Q: What does ωB97M-V/SMD//B3LYP-D4 give for the first intermediate in the aqueous cleavage of the Si-N bond of Si(NHSiH3)(OSiH3)(OH)-NHSiH3 (a cluster model of silicon oxynitride) by F⁻ (3 further explicit waters, etchant at 1 mol/L, associative path; at this point: adduct)?
A: The WBI(Si–N_leaving) is 0.73, the IAO partial charge of the central Si is 1.81 e, the IAO atomic charge on the departing N atom is -1.18 e and the new-bond Si–F Wiberg index is 0.43.

Task: estimate the ωB97M-V/SMD//B3LYP-D4 result for the second transition state in the aqueous cleavage of the Si-N bond of Si(NHSiH3)2F-NHSiH3 (a cluster model of silicon nitride) by two HF (3 further explicit waters, etchant at 1 mol/L, its parts already together, associative path; at this point: Si-N breaks).
Answer: WBI(Si–N_leaving) 0.15, IAO partial charge of the central Si 1.91 e and IAO atomic charge on the departing N atom -0.98 e

Task: estimate the ωB97M-V/SMD//B3LYP-D4 result for the third transition state in the aqueous cleavage of the Si-N bond of Si(OSiH3)(NH2)2-NHSiH3 (a cluster model of silicon oxynitride) by HF (3 further explicit waters, etchant at 1 mol/L, associative path; at this point: H transfer).
Answer: WBI(Si–N_leaving) 0.52, IAO partial charge of the central Si 1.80 e and IAO atomic charge on the departing N atom -1.01 e

Task: estimate the ωB97M-V/SMD//B3LYP-D4 result for the second transition state in the aqueous cleavage of the Si-N bond of Si(NH2)2F-NHSiH3 (a cluster model of silicon nitride) by NH2OH (by its O) (3 further explicit waters, etchant at 1 mol/L, associative path; at this point: H transfer).
Answer: WBI(Si–N_leaving) 0.74, IAO partial charge of the central Si 1.79 e and IAO atomic charge on the departing N atom -1.18 e

Task: estimate the ωB97M-V/SMD//B3LYP-D4 result for the fifth transition state in the aqueous cleavage of the Si-N bond of Si(NH2)3-N(SiH3)2 (a cluster model of silicon nitride) by H3PO4 with H3O⁺ (3 further explicit waters, etchant at 1 mol/L, its parts already together, associative path; at this point: 3 H transfers).
Answer: WBI(Si–N_leaving) 0.56, IAO partial charge of the central Si 1.71 e and IAO atomic charge on the departing N atom -1.24 e

Q: What does ωB97M-V/SMD//B3LYP-D4 give for the fourth transition state in the aqueous cleavage of the Si-N bond of Si(OSiH3)(NH2)2-NHSiH3 (a cluster model of silicon oxynitride) by water (helped by H3PO4) (3 further explicit waters, etchant at 1 mol/L, associative path; at this point: H transfer)?
A: The WBI(Si–N_leaving) is 0.64, the IAO partial charge of the central Si is 1.73 e and the IAO atomic charge on the departing N atom is -1.15 e.

Q: What does ωB97M-V/SMD//B3LYP-D4 give for the fourth intermediate in the aqueous cleavage of the Si-N bond of Si(NH2)2(OH)-N(SiH3)2 (a cluster model of silicon nitride) by acid hydrolysis with H3O⁺ (3 further explicit waters, etchant at 1 mol/L, associative path; at this point: adduct)?
A: The WBI(Si–N_leaving) is 0.41, the IAO partial charge of the central Si is 1.77 e and the IAO atomic charge on the departing N atom is -1.09 e.

Task: estimate the ωB97M-V/SMD//B3LYP-D4 result for the fifth intermediate in the aqueous cleavage of the Si-N bond of Si(NH2)3-N(CH3)SiH3 (a cluster model of SiCN) by water (helped by H3PO4) (3 further explicit waters, etchant at 1 mol/L, associative path; at this point: adduct).
Answer: WBI(Si–N_leaving) 0.65, IAO partial charge of the central Si 1.72 e and IAO atomic charge on the departing N atom -1.01 e

Q: What does ωB97M-V/SMD//B3LYP-D4 give for the second transition state for Si-N bond cleavage in the silicon nitride cluster model SiF3-NHSiH3 by H3PO4 in water (3 further explicit waters, etchant at 1 mol/L, associative path; at this point: H transfer)?
A: The WBI(Si–N_leaving) is 0.64, the IAO partial charge of the central Si is 1.99 e and the IAO atomic charge on the departing N atom is -1.10 e.

Q: What does ωB97M-V/SMD//B3LYP-D4 give for the third transition state in the aqueous cleavage of the Si-N bond of Si(OH)3-NHCH3 (a cluster model of SiCN) by water (3 further explicit waters, in pure water, associative path; at this point: Si-N breaks)?
A: The WBI(Si–N_leaving) is 0.15, the IAO partial charge of the central Si is 1.91 e and the IAO atomic charge on the departing N atom is -0.66 e.

Task: estimate the ωB97M-V/SMD//B3LYP-D4 result for the sixth transition state in the aqueous cleavage of the Si-N bond of Si(NH2)3-N(SiH3)2 (a cluster model of silicon nitride) by water (helped by H3PO4) (3 further explicit waters, etchant at 1 mol/L, associative path; at this point: Si-N breaks).
Answer: WBI(Si–N_leaving) 0.14, IAO partial charge of the central Si 1.78 e and IAO atomic charge on the departing N atom -1.16 e

Task: estimate the ωB97M-V/SMD//B3LYP-D4 result for the first intermediate in the aqueous cleavage of the Si-N bond of Si(NH2)3-NHSiH3 (a cluster model of silicon nitride) by water (helped by NH4⁺) (3 further explicit waters, etchant at 1 mol/L, associative path; at this point: adduct).
Answer: WBI(Si–N_leaving) 0.75, IAO partial charge of the central Si 1.72 e, IAO atomic charge on the departing N atom -1.18 e and new-bond Si–O Wiberg index 0.58

Q: What does ωB97M-V/SMD//B3LYP-D4 give for the first transition state in the aqueous cleavage of the Si-N bond of Si(NH2)2F-NHSiH3 (a cluster model of silicon nitride) by HF2⁻ (3 further explicit waters, etchant at 1 mol/L, associative path; at this point: Si-F forms)?
A: The WBI(Si–N_leaving) is 0.83, the IAO partial charge of the central Si is 1.88 e, the IAO atomic charge on the departing N atom is -1.20 e and the WBI(Si–F, forming) is 0.07.

Task: estimate the ωB97M-V/SMD//B3LYP-D4 result for the third transition state in the aqueous cleavage of the Si-N bond of Si(NHSiH3)2(OH)-NHSiH3 (a cluster model of silicon nitride) by HF with H3O⁺ (3 further explicit waters, etchant at 1 mol/L, its parts already together, associative path; at this point: Si-N breaks).
Answer: WBI(Si–N_leaving) 0.14, IAO partial charge of the central Si 1.88 e and IAO atomic charge on the departing N atom -1.00 e

Q: What does ωB97M-V/SMD//B3LYP-D4 give for the third transition state in the aqueous cleavage of the Si-N bond of Si(NH2)3-NHSi(NH2)3 (a cluster model of silicon nitride) by water (3 further explicit waters, in pure water, associative path; at this point: Si-N breaks)?
A: The WBI(Si–N_leaving) is 0.19, the IAO partial charge of the central Si is 1.73 e and the IAO atomic charge on the departing N atom is -0.98 e.

Q: What does ωB97M-V/SMD//B3LYP-D4 give for the seventh intermediate in the aqueous cleavage of the Si-N bond of Si(NH2)2(OH)-NHSiH3 (a cluster model of silicon nitride) by water (helped by H3PO4) (3 further explicit waters, etchant at 1 mol/L, associative path; at this point: adduct)?
A: The WBI(Si–N_leaving) is 0.45, the IAO partial charge of the central Si is 1.78 e and the IAO atomic charge on the departing N atom is -0.94 e.

Q: What does ωB97M-V/SMD//B3LYP-D4 give for the third transition state in the aqueous cleavage of the Si-N bond of Si(NH2)(OH)2-NH2 (a cluster model of silicon nitride) by acid hydrolysis with H3O⁺ (3 further explicit waters, etchant at 1 mol/L, associative path; at this point: 2 H transfers)?
A: The WBI(Si–N_leaving) is 0.40, the IAO partial charge of the central Si is 1.83 e and the IAO atomic charge on the departing N atom is -0.77 e.

Q: What does ωB97M-V/SMD//B3LYP-D4 give for the second intermediate in the aqueous cleavage of the Si-N bond of Si(OH)3-NHSiF3 (a cluster model of silicon nitride) by HF with H3O⁺ (3 further explicit waters, etchant at 1 mol/L, its parts already together, associative path; at this point: adduct)?
A: The WBI(Si–N_leaving) is 0.70, the IAO partial charge of the central Si is 1.90 e, the IAO atomic charge on the departing N atom is -1.22 e and the new-bond Si–F Wiberg index is 0.49.

Q: What does ωB97M-V/SMD//B3LYP-D4 give for the third transition state in the aqueous cleavage of the Si-N bond of Si(OH)3-NH2 (a cluster model of silicon nitride) by F⁻ (3 further explicit waters, etchant at 1 mol/L, associative path; at this point: H transfer)?
A: The WBI(Si–N_leaving) is 0.39, the IAO partial charge of the central Si is 1.88 e and the IAO atomic charge on the departing N atom is -0.77 e.

Task: estimate the ωB97M-V/SMD//B3LYP-D4 result for the first transition state in the aqueous cleavage of the Si-N bond of Si(OH)3-NHSiF3 (a cluster model of silicon nitride) by HF (3 further explicit waters, etchant at 1 mol/L, associative path; at this point: Si-F forms and 2 H transfers).
Answer: WBI(Si–N_leaving) 0.64, IAO partial charge of the central Si 1.88 e, IAO atomic charge on the departing N atom -1.23 e and WBI(Si–F, forming) 0.24

Q: What does ωB97M-V/SMD//B3LYP-D4 give for the second transition state in the aqueous cleavage of the Si-N bond of Si(OH)3-NH2 (a cluster model of silicon nitride) by water (6 further explicit waters, in pure water, associative path; at this point: H transfer)?
A: The WBI(Si–N_leaving) is 0.44, the IAO partial charge of the central Si is 1.85 e and the IAO atomic charge on the departing N atom is -0.76 e.

Task: estimate the ωB97M-V/SMD//B3LYP-D4 result for the first transition state in the aqueous cleavage of the Si-N bond of Si(NH2)3-N(SiH3)2 (a cluster model of silicon nitride) by H3PO4 with H3O⁺ (3 further explicit waters, etchant at 1 mol/L, its parts already together, associative path; at this point: Si-O forms).
Answer: WBI(Si–N_leaving) 0.86, IAO partial charge of the central Si 1.76 e, IAO atomic charge on the departing N atom -1.32 e and WBI(Si–O, forming) 0.06

Task: estimate the ωB97M-V/SMD//B3LYP-D4 result for the second transition state in the aqueous cleavage of the Si-N bond of Si(OH)2-NH in the ring Si(OH)2NH(SiH2NH)2 (a cluster model of silicon nitride) by OH⁻ (3 further explicit waters, etchant at 1 mol/L, associative path; at this point: Si-N breaks and 2 H transfers).
Answer: WBI(Si–N_leaving) 0.47, IAO partial charge of the central Si 1.78 e and IAO atomic charge on the departing N atom -1.07 e

Q: What does ωB97M-V/SMD//B3LYP-D4 give for the first intermediate along the Si–N bond-breaking pathway for Si(OH)3-NHSiF3 (SiN_x cluster model) + H3PO4 in water (3 further explicit waters, etchant at 1 mol/L, associative path; at this point: adduct)?
A: The WBI(Si–N_leaving) is 0.71, the IAO partial charge of the central Si is 1.86 e and the IAO atomic charge on the departing N atom is -1.21 e.

Q: What does ωB97M-V/SMD//B3LYP-D4 give for the third intermediate in the aqueous cleavage of the Si-N bond of Si(NH2)3-NH2 (a cluster model of silicon nitride) by HF with acetic acid (3 further explicit waters, etchant at 1 mol/L, its parts already together, associative path; at this point: adduct)?
A: The WBI(Si–N_leaving) is 0.46, the IAO partial charge of the central Si is 1.76 e and the IAO atomic charge on the departing N atom is -0.76 e.

Task: estimate the ωB97M-V/SMD//B3LYP-D4 result for the second transition state in the aqueous cleavage of the Si-N bond of Si(OPO(OH)2)(OH)2-NHSiH3 (a cluster model of nitride in phosphoric acid) by water (3 further explicit waters, in pure water, associative path; at this point: H transfer).
Answer: WBI(Si–N_leaving) 0.44, IAO partial charge of the central Si 1.86 e and IAO atomic charge on the departing N atom -0.93 e

Task: estimate the ωB97M-V/SMD//B3LYP-D4 result for the second intermediate in the aqueous cleavage of the Si-N bond of Si(NH2)2F-NHSiH3 (a cluster model of silicon nitride) by water (no further explicit waters, etchant at 1 mol/L, associative path; at this point: adduct).
Answer: WBI(Si–N_leaving) 0.37, IAO partial charge of the central Si 1.78 e, IAO atomic charge on the departing N atom -0.94 e and new-bond Si–O Wiberg index 1.03

Task: estimate the ωB97M-V/SMD//B3LYP-D4 result for the sixth transition state in the aqueous cleavage of the Si-N bond of Si(NH2)3-NHSi(NH2)3 (a cluster model of silicon nitride) by HF with H3O⁺ (3 further explicit waters, etchant at 1 mol/L, its parts already together, associative path; at this point: H transfer).
Answer: WBI(Si–N_leaving) 0.55, IAO partial charge of the central Si 1.78 e and IAO atomic charge on the departing N atom -1.04 e

Task: estimate the ωB97M-V/SMD//B3LYP-D4 result for the first intermediate for Si-N bond breaking with aqueous HF2⁻ as the etching species (SiBN represented by the Si(OH)3-NHBH2 cluster) (3 further explicit waters, etchant at 1 mol/L, associative path; at this point: adduct).
Answer: WBI(Si–N_leaving) 0.66, IAO partial charge of the central Si 1.89 e, IAO atomic charge on the departing N atom -0.95 e and new-bond Si–F Wiberg index 0.47

Q: What does ωB97M-V/SMD//B3LYP-D4 give for aqueous-phase Si(NHSiH3)F2-NHSiH3 (before reaction begins at the bond denoted by the dash)?
A: The WBI(Si–N_leaving) is 0.83, the IAO partial charge of the central Si is 1.96 e, the IAO atomic charge on the departing N atom is -1.21 e, the HOMO energy is -10.273 eV and the E_LUMO (possibly a diffuse state) is 0.793 eV.

Q: What does ωB97M-V/SMD//B3LYP-D4 give for the second transition state for Si-N bond cleavage in the silicon nitride cluster model Si(NH2)2F-N(SiH3)2 by H3PO4 in water (3 further explicit waters, etchant at 1 mol/L, associative path; at this point: 2 H transfers)?
A: The WBI(Si–N_leaving) is 0.77, the IAO partial charge of the central Si is 1.82 e and the IAO atomic charge on the departing N atom is -1.31 e.

Task: estimate the ωB97M-V/SMD//B3LYP-D4 result for the fifth transition state in the aqueous cleavage of the Si-N bond of Si(NH2)3-NHSiF3 (a cluster model of silicon nitride) by HF with H3O⁺ (3 further explicit waters, etchant at 1 mol/L, its parts already together, associative path; at this point: 2 H transfers).
Answer: WBI(Si–N_leaving) 0.40, IAO partial charge of the central Si 1.79 e and IAO atomic charge on the departing N atom -1.01 e